DFT results

| compound | symmetry | method | remark | result |
|---|---|---|---|---|
| sodium strontium bismuth antimonide Na3Sr3Bi2Sb | No. 189 | r2SCAN+rVV10 | - | formation energy -0.95 eV per atom |
| ScCo6Ge6 | P-62m | r2SCAN | metallic, and in good metals electrons carry most of the heat | B/G ratio 1.60; longitudinal wave speed c_L 6.17 km s⁻¹; transverse sound velocity 3.60 km s⁻¹; v_m 4.00 km s⁻¹; Debye temperature 508 K; minimum phonon thermal conductivity 1.4 W/(m K) |
| intermetallic La2Pd3GaAl4 | No. 115 | r2SCAN | - | La-site V_zz 6.62 ×10²¹ V/m²; asymmetry parameter of the electric field gradient at La 0.44; La quadrupolar coupling magnitude 33.0 MHz; position of the highest-frequency peak in the lanthanum NQR spectrum 6.92 MHz; Ga-site V_zz -7.53 ×10²¹ V/m²; asymmetry parameter of the electric field gradient at Ga 0.00 |
| zinc vanadium oxide Zn2V4O9 | No. 2 | r2SCAN+U | - | nearest-neighbour V–O distance 1.74 Å; nearest-neighbour Zn–O distance 2.00 Å |
| yttrium gold germanide YAuGe | No. 189 | r2SCAN | - | mean Bader basin volume V_Bader of Y 15.3 Å^3; mean Bader basin volume V_Bader of Au 24.5 Å^3; mean Bader basin volume V_Bader of Ge 21.4 Å^3 |
| yttrium manganese antimonide Y6MnSb2 | No. 189 | r2SCAN+rVV10 | - | elastic modulus c11 115 GPa; elastic modulus c12 38.5 GPa; elastic modulus c13 38.9 GPa; elastic modulus c33 83.1 GPa; elastic modulus c44 46.6 GPa |
| Y4SiPS2 | P2/m | r2SCAN | - | reflectance at 450 nm 29 %; reflectance at 550 nm 30 %; reflectance at 633 nm 32 %; reflectance at 650 nm 32 % |
| TiNiB3 | Cmcm | r2SCAN + spin-orbit coupling | - | MAE density 0.16 MJ/m³; anisotropy energy E_ani 0.042 meV per magnetic atom; spin magnetization μ₀M 0.09 T |
| Rb3Y3HfSe8 | R-3m | r2SCAN+rVV10 | - | mean atomic volume 31.1 Å³ per atom |
| samarium molybdenum oxide Sm2Mo4O15 | No. 2 | r2SCAN | 4f levels left out | energy above the convex hull 0.0 meV/atom; density 4.74 g/cm^3 |
| intermetallic NdCoIn5 | No. 123 | r2SCAN | - | nearest-neighbour Co–In distance 2.70 Å; nearest-neighbour Nd–In distance 3.24 Å |
| intermetallic Zr3Pt12Ga | No. 123 | r2SCAN | - | resistivity × MFP, worst axis 41.1 ×10⁻¹⁶ Ω m² |
| potassium manganese tin iodide K2MnSnI6 | No. 148 | r2SCAN+U+rVV10 | - | splitting between the top valence band and the next same-spin band 0.12 eV |
| Sr3Cu2Ge3 | Cmcm | r2SCAN | - | real part of the relative permittivity at 633 nm 5.5; imaginary permittivity ε″ at 633 nm 14 |
| intermetallic Y4ZnAl | No. 123 | r2SCAN | - | mean atomic volume 26.7 Å³ per atom |
| silver vanadium tungsten oxide AgVWO6 | No. 163 | r2SCAN shifted to the HSE06 gap | - | calculated blueshift of the absorption onset from the bandgap 0.18 eV; direct-transition absorption onset at α = 10 × 10⁴ cm⁻¹ 2.05 eV; direct-transition absorption coefficient α(589 nm) 13 per μm; ideal PCE at 0.5 μm absorber thickness (direct transitions only) 25.0 % |